crystal  system  functional  remark  out-of-plane strain in the film's middle (relative to the bulk at the same in-plane lattice) [%]  mean out-of-plane polar cation-anion offset in the bulk [Å]
short-circuited Cr(001)/BaTiO3(001)/Cr(001) capacitor with a tetragonal P4mm film  16 cation planes thick, ending in TiO2 below and BaO above, bcc Cr strained to fit the film, abrupt single-domain model, polarized away from the top interface  r²SCAN+rVV10  not checked against measurements  0.1  0.14